Computed values

rhombohedral In$_2$GaAlAs$_4$ (space group R3m), neutral Al-on-As antisite (Al$_\text{As}$) (next to 1 Ga and 3 In), 32-atom cell, chemical potentials of the pure elements by optB88-vdW (remark: doubtful: it includes the strain energy of another functional's geometry) -> defect formation energy 1.8 eV
Li2KAgF4 (space group I-4) by r²SCAN (remark: doubtful: it includes the strain energy of another functional's geometry) -> formation energy referenced to the I-42d phases of LiAgF$_2$ and LiKF$_2$ 3.001 meV/atom
InS, sheet by LDA -> CBM depth below vacuum 4.9 eV
monoclinic CdMgW$_2$O$_8$ (space group P2), neutral O self-interstitial (O$_\text{i}$), 24-site supercell by PBE -> largest displacement magnitude among host-lattice atoms 0.513 Å